tetragonal ZrO2 (P42/nmc), clamped to the polar phase's (011) plane at +1% biaxial strain, in its own lowest orientation by GGA-PBEsol (remark: the same calculation in r2SCAN+rVV10 missed its lab check) → relative energy (polar Pca2_1 film = 0) 39.4 meV per formula unit